Task: estimate the DFT (r2SCAN) result for Cu2CdO2 (space group C2/c).
Answer: density 6.84 g/cm³, energy above competing phases 88 meV/atom and cohesive energy 3.63 eV/atom

Task: estimate the DFT (r2SCAN) result for MgNi2H6 (space group Fd-3m).
Answer: density 3.92 g/cm³, cohesive energy 2.71 eV/atom and states at Fermi level 0.241 per eV per atom

Q: What does DFT-PBE give for trigonal Gd1 O8 Rb3 V2 (space group P-3m1, trigonal)?
A: The density is 4.13 g/cm³, the energy above competing phases is -27 meV/atom and the cohesive energy is 5.55 eV/atom.

Q: What does DFT (r2SCAN) give for hexagonal Ba1 O3 Pt1 (space group P63mc, hexagonal)?
A: The density is 8.07 g/cm³, the energy above competing phases is -55 meV/atom and the cohesive energy is 4.96 eV/atom.

Q: What does r²SCAN+rVV10 give for monoclinic Ac1 Bi1 I5 La1 (space group C2/m, monoclinic)?
A: The density is 6.29 g/cm³, the energy above competing phases is 36 meV/atom and the cohesive energy is 3.82 eV/atom.

Q: What does DFT (r2SCAN) give for cubic Co1 Fe1 Nb1 Zn1 (space group F-43m, cubic)?
A: The density is 8.57 g/cm³, the cohesive energy is 4.38 eV/atom and the states at Fermi level is 0.45 per eV per atom.

Task: estimate the DFT (r2SCAN) result for Mn2Be3Ge3 (space group P63/mcm).
Answer: density 5.52 g/cm³, cohesive energy 3.60 eV/atom and states at Fermi level 0.202 per eV per atom

Q: What does DFT (r2SCAN) give for orthorhombic Cs1 K1 O2 (space group Pmn21, orthorhombic)?
A: The density is 3.53 g/cm³, the energy above competing phases is 17 meV/atom and the cohesive energy is 2.95 eV/atom.

Task: estimate the DFT-PBE result for RbNbF6 (space group P42/mmc).
Answer: density 1.57 g/cm³, energy above competing phases 46 meV/atom and cohesive energy 4.98 eV/atom

Task: estimate the DFT-PBE result for orthorhombic B3 Ta2 Y1 (space group Cmcm, orthorhombic) (no spin).
Answer: density 9.82 g/cm³, cohesive energy 7.22 eV/atom and states at Fermi level 0.38 per eV per atom

Task: estimate the r²SCAN+U result for triclinic As1 Cr2 O7 (space group P1, triclinic).
Answer: density 3.83 g/cm³ and energy above competing phases 39 meV/atom

Q: What does DFT (r2SCAN) give for tetragonal Cu1 O16 Pt11 (space group P-42m, tetragonal)?
A: The density is 11.84 g/cm³, the energy above competing phases is 22 meV/atom, the cohesive energy is 4.57 eV/atom and the states at Fermi level is 0.57 per eV per atom.

Q: What does DFT-PBE give for tetragonal H4 Na2 Zn1 (space group I-42d, tetragonal)?
A: The density is 1.88 g/cm³, the energy above competing phases is 10 meV/atom and the cohesive energy is 1.91 eV/atom.

Task: estimate the DFT (r2SCAN) result for orthorhombic H1 Lu1 Mo1 O5 (space group P212121, orthorhombic).
Answer: density 5.02 g/cm³, energy above competing phases 49 meV/atom and cohesive energy 5.83 eV/atom

Task: estimate the r²SCAN+rVV10 result for rhombohedral Cs3 F9 Pb2 (space group R3m, rhombohedral).
Answer: density 5.74 g/cm³, energy above competing phases 31 meV/atom and cohesive energy 3.87 eV/atom

Q: What does DFT (r2SCAN) give for orthorhombic B3 Fe1 Mo1 (space group Cmcm, orthorhombic)?
A: The density is 7.26 g/cm³, the energy above competing phases is 77 meV/atom, the cohesive energy is 6.07 eV/atom and the states at Fermi level is 0.27 per eV per atom.

Q: What does rev-vdW-DF2 give for Zr2NBr2 (space group P-3m1)?
A: The density is 6.05 g/cm³, the energy above competing phases is 4 meV/atom and the states at Fermi level is 0.28 per eV per atom.

Task: estimate the r²SCAN+U result for tetragonal Ca4 Mn1 O5 (space group I4/mmm, tetragonal).
Answer: density 3.70 g/cm³ and energy above competing phases 19 meV/atom

Task: estimate the r²SCAN+U result for tetragonal As2 F7 Mn2 Y3 (space group P4mm, tetragonal).
Answer: density 4.21 g/cm³ and energy above competing phases 123 meV/atom

Task: estimate the BEEF-vdW result for orthorhombic Fe1 Na1 O2 (space group Ima2, orthorhombic).
Answer: density 3.07 g/cm³
In the lab, Fe1 Na1 O2 (phase not stated) shows a density of 4.05 g/cm³.

Task: estimate the DFT (r2SCAN) result for cubic Be1 Ni1 (space group Fd-3m, cubic).
Answer: density 6.12 g/cm³, energy above competing phases 275 meV/atom, cohesive energy 4.41 eV/atom and states at Fermi level 0.49 per eV per atom
As measured, Be1 Ni1 (Pm-3m) has a density of 6.252 g/cm³ (X-ray density).

Q: What does DFT (r2SCAN) give for tetragonal Ge1 Li2 Mg1 (space group P4/mmm, tetragonal)?
A: The density is 2.77 g/cm³, the cohesive energy is 2.53 eV/atom and the states at Fermi level is 0.15 per eV per atom.

Q: What does r²SCAN+rVV10 give for VPS4 (space group C2/m)?
A: The density is 2.83 g/cm³, the energy above competing phases is -8 meV/atom and the cohesive energy is 4.14 eV/atom.

Q: What does DFT (r2SCAN) give for defect chalcopyrite HgAl2Se4?
A: The density is 5.19 g/cm³, the energy above competing phases is -36 meV/atom and the cohesive energy is 3.37 eV/atom.
In the lab, HgAl2Se4 (spinel, Fd-3m) shows a density of 6.06 g/cm³ (metastable high-pressure phase, X-ray density).

Q: What does DFT-PBEsol give for monoclinic Hg1 Pd1 S4 V2 (space group C2/m, monoclinic)?
A: The density is 6.74 g/cm³ and the states at Fermi level is 0.54 per eV per atom.

Task: estimate the DFT (r2SCAN) result for rhombohedral H2 Ni1 S2 (space group R-3, rhombohedral).
Answer: density 2.72 g/cm³, energy above competing phases 81 meV/atom and cohesive energy 3.26 eV/atom

Q: What does DFT-PBE give for cubic Br1 Ca1 Cl1 (space group F-43m, cubic)?
A: The density is 2.47 g/cm³, the energy above competing phases is 7 meV/atom and the cohesive energy is 3.82 eV/atom.

Q: What does DFT (r2SCAN) give for orthorhombic Cu4 Rh1 Sr1 (space group Cmmm, orthorhombic)?
A: The density is 7.79 g/cm³, the energy above competing phases is -43 meV/atom, the cohesive energy is 3.95 eV/atom and the states at Fermi level is 0.30 per eV per atom.

Task: estimate the DFT (r2SCAN) result for monoclinic O4 Re1 V1 (space group C2/m, monoclinic).
Answer: density 8.09 g/cm³ and states at Fermi level 0.19 per eV per atom

Task: estimate the DFT-PBE result for tetragonal Al1 Ni2 Si1 (space group I4/mmm, tetragonal).
Answer: density 6.21 g/cm³, energy above competing phases 50 meV/atom, cohesive energy 4.90 eV/atom and states at Fermi level 0.30 per eV per atom

Task: estimate the r²SCAN+U result for brannerite CeTi2O6.
Answer: density 4.90 g/cm³ and energy above competing phases 7 meV/atom

Task: estimate the DFT (r2SCAN) result for tetragonal Cs1 Mn4 P3 (space group P4/mmm, tetragonal).
Answer: density 4.30 g/cm³, energy above competing phases -30 meV/atom and cohesive energy 3.63 eV/atom